Calculated properties

crystal	space group	system	theory	remark	result
SiO2 with an amorphous structure	-	one triplet O2 molecule, lowest-energy site in one cell, centered 3.25 Å from the nearest atom of the pristine glass, shortest O–O contact 3.23 Å	rev-vdW-DF2 on r2SCAN+rVV10 geometries	not checked against measurements; a learned potential made the glass; the search can miss sites where the gas takes an electron or reacts	solution energy (from the free gas, negative if bound) -0.28 eV
CoSi2	Fm-3m	Mg on Co's site	RPBE on r2SCAN geometries	not checked against measurements	solution energy (against bulk Mg and bulk Co) 3.51 eV
ruthenium monosilicide	#221	C bound to the Ru vacancy, C coordinated by 2 Si and 3 Ru, vacancy formation energy included, C referenced to diamond and removed Ru to elemental Ru	r2SCAN meta-GGA	not checked against measurements	solution energy (without zero-point energy) 4.49 eV
interstitial indium impurity in amorphous hydrogenated carbon (a-C:H, 36% H)	-	charge state q = +1, electron chemical potential at midgap, average over the cells' most stable sites	r2SCAN meta-GGA	not checked against measurements; the glass is a bond-switching model	solution energy (against bulk In) 1.86 eV; solution energy (against a free In atom) -0.54 eV
NiSi	Pnma	S trapped at a vacancy of Si, S next to 6 Ni and 2 Si, including the vacancy's formation, S taken from H2S with release of H2, removed Si referred to the pure element	r2SCAN+rVV10 on rescaled r2SCAN geometries	not checked against measurements	solution energy (without zero-point energy) 1.15 eV; solution energy (with zero-point energy from r2SCAN) 1.06 eV
Na interstitial in carbon-doped oxide (SiCOH) with CH3:Si = 2:3	-	q = 0, ensemble mean over amorphous models, lowest-energy site in each	PBEsol on r2SCAN geometries	not checked against measurements; the glass is a bond-switching model; charge or spin leaves the guest in some cells	solution energy (against bulk Na) 0.93 eV; solution energy (against a free Na atom) -0.23 eV
palladium silicide	#189	F bound to the Si vacancy, the lowest of the inequivalent Si sites, F next to 1 Si, host Si displaced off the lattice sites, including the vacancy's formation, F taken from HF with release of H2, removed Si referred to the pure element	RPBE on rescaled r2SCAN geometries	not checked against measurements	solution energy (without zero-point energy) 3.31 eV; solution energy (with zero-point energy from r2SCAN) 3.25 eV
Ta2C	P-3m1	interstitial Co	RPBE on r2SCAN geometries	not checked against measurements	solution energy (against bulk Co) 3.85 eV
organosilicate glass (SiCOH) with two methyl groups to three Si (modelled as Si27C18O45H54)	-	one NH3 molecule, at one cell's lowest site, centred 2.11 Å from the nearest atom of the undisturbed glass, closest contact H to H 2.22 Å	PBE0-D3(BJ) on r2SCAN+rVV10 geometries	not checked against measurements; the glass is a bond-switching model	solution energy (from the free gas, negative if bound) -0.32 eV
ruthenium aluminide	#221	Ag replacing Al (AgAl)	PBEsol on r2SCAN geometries	not checked against measurements	solution energy (against bulk Ag and bulk Al) 3.25 eV
Si interstitial in a-Ta50Si20N30	-	inserted into the largest voids, then relaxed, average over sites	r2SCAN meta-GGA	not checked against measurements; a learned potential made the glass; the glass settled further at some sites	solution energy (against bulk Si) 0.68 eV
TiN	Fm-3m	Zn on Ti's site, rich limits set by the pure elements or spontaneous vacancies, ignoring other compounds	RPBE on r2SCAN geometries	not checked against measurements	solution energy (Ti-rich, Zn from bulk Zn) 2.91 eV; solution energy (N-rich, Zn from bulk Zn) 1.14 eV
titanium disilicide	#70	Au replacing Si (AuSi), chemical potentials bounded by the elemental phases or spontaneous vacancy formation, competing compounds not considered	RPBE on r2SCAN geometries	not checked against measurements	solution energy (Ti-rich, Au from bulk Au) 0.84 eV; solution energy (Si-rich, Au from bulk Au) 1.62 eV
Ti2N	P42/mnm	Al on Ti's site	optB86b-vdW on r2SCAN geometries	not checked against measurements	solution energy (against bulk Al and bulk Ti) 1.85 eV
Ru interstitial in a-TiO2	-	charge state q = +2, electron chemical potential at midgap, average over the cells' most stable sites	PBEsol on r2SCAN geometries	not checked against measurements; a learned potential made the glass	solution energy (against bulk Ru) 0.24 eV; solution energy (against a free Ru atom) -7.53 eV
nickel monoaluminide	#221	Br bound to the Ni vacancy, Br adjacent to 8 Al and 6 Ni, including the cost of creating the Ni vacancy, relative to gas-phase Br2 and pure nickel	PBEsol on rescaled r2SCAN geometries	not checked against measurements	solution energy (without zero-point energy) 4.30 eV; solution energy (with zero-point energy from r2SCAN) 4.32 eV
tantalum disilicide	#180	interstitial Pt (Pt_i)	PBEsol on r2SCAN geometries	not checked against measurements	solution energy (against bulk Pt) 2.78 eV
CuAl2	I4/mcm	In on Al's site	RPBE on r2SCAN geometries	not checked against measurements	solution energy (against bulk In and bulk Al) 0.68 eV
single Na impurity atom in amorphous BN with sp² bonding	-	charge state q = +1, electron chemical potential at midgap, average over the cells' most stable sites	r2SCAN meta-GGA	not checked against measurements; the glass is a bond-switching model; the glass settled further in some cells	solution energy (against bulk Na) -1.43 eV; solution energy (against a free Na atom) -2.50 eV
an extra Ag atom in amorphous W2C	-	relaxed from the largest voids, mean over sites	RPBE on r2SCAN geometries	not checked against measurements; a learned potential made the glass; the glass settled further at some sites	solution energy (against bulk Ag) 2.56 eV
Ta2O5 with an amorphous structure	-	one He atom, most stable site in a single supercell, center 2.55 Å from the nearest unperturbed host atom, shortest guest–host distance d(He–O) = 2.59 Å	PBE0-D3(BJ) on r2SCAN+rVV10 geometries	not checked against measurements; a learned potential made the glass	solution energy (from the free gas, negative if bound) 0.00 eV
molybdenum	#229	substitutional Ru (RuMo)	r2SCAN meta-GGA	not checked against measurements	solution energy (against bulk Ru) 0.62 eV
single La impurity in phosphosilicate glass at 1 P : 8 Si	-	charge state q = +3, electron chemical potential at midgap, average over the cells' most stable sites	HSE06 on r2SCAN geometries	not checked against measurements; the glass is a bond-switching model	solution energy (against a free La atom) -5.81 eV
Rh interstitial in a-Ti38B25N37	-	inserted into the largest voids, then relaxed, average over sites	r2SCAN meta-GGA	not checked against measurements; a learned potential made the glass	solution energy (against bulk Rh) 0.13 eV
hydrogenated amorphous silicon nitride (a-SiN:H, 20 at.% H, Si44N62H26 supercell)	-	one Ne atom, most stable site in a single supercell, center 2.27 Å from the nearest unperturbed host atom, shortest guest–host distance d(Ne–H) = 2.31 Å	r2SCAN on r2SCAN+rVV10 geometries	not checked against measurements; the glass is a bond-switching model	solution energy (from the free gas, negative if bound) 0.05 eV
hydrogenated amorphous carbon with 36 atomic percent hydrogen (simulated as C96H54)	-	one NH3 molecule, most stable site in a single supercell, center 2.12 Å from the nearest unperturbed host atom, shortest guest–host distance d(H–C) = 2.11 Å	r2SCAN+rVV10	not checked against measurements; the glass is a bond-switching model; for the intact gas, which may also react with the glass	solution energy (from the free gas, negative if bound) -0.11 eV; zero-point correction to the solution energy 0.08 eV
hydrogenated a-SiC containing 42 atom % H (Si40C44H60 supercell)	-	one Xe atom, most stable site in a single supercell, center 2.87 Å from the nearest unperturbed host atom, shortest guest–host distance d(Xe–H) = 2.90 Å	r2SCAN+rVV10	not checked against measurements; the glass is a bond-switching model	solution energy (from the free gas, negative if bound) -0.39 eV; zero-point correction to the solution energy 0.01 eV
iridium	#225	interstitial P (P_i), most stable position, P coordination: 6 Ir, P source: P2(g)	PBEsol on rescaled r2SCAN geometries	not checked against measurements; the small cell strains the interstitial, raising its energy	solution energy (without zero-point energy) 2.36 eV; solution energy (with zero-point energy from r2SCAN) 2.43 eV
amorphous InGaZnO4	-	one H2 molecule, at one cell's lowest site, centred 2.06 Å from the nearest atom of the undisturbed glass, closest contact H to O 2.04 Å	r2SCAN+rVV10	not checked against measurements; a learned potential made the glass; for the intact gas, which may also react with the glass	solution energy (from the free gas, negative if bound) 0.19 eV; zero-point correction to the solution energy 0.14 eV
an extra W atom in amorphous Ta2N	-	relaxed from the largest voids, mean over sites	r2SCAN meta-GGA	not checked against measurements; a learned potential made the glass; the glass settled further at some sites	solution energy (against bulk W) 0.61 eV
borophosphosilicate glass with three B and two P to 14 Si (modelled as Si28B6P4O75)	-	one triplet O2 molecule, at one cell's lowest site, centred 2.84 Å from the nearest atom of the undisturbed glass, closest contact O to O 2.87 Å	PBE0-D3(BJ) on r2SCAN+rVV10 geometries	not checked against measurements; the glass is a bond-switching model; the search can miss sites where the gas takes an electron or reacts	solution energy (from the free gas, negative if bound) -0.14 eV
Ag interstitial in a-TaN	-	inserted into the largest voids, then relaxed, average over sites	PBEsol on r2SCAN geometries	not checked against measurements; a learned potential made the glass; the glass settled further at some sites	solution energy (against bulk Ag) 1.46 eV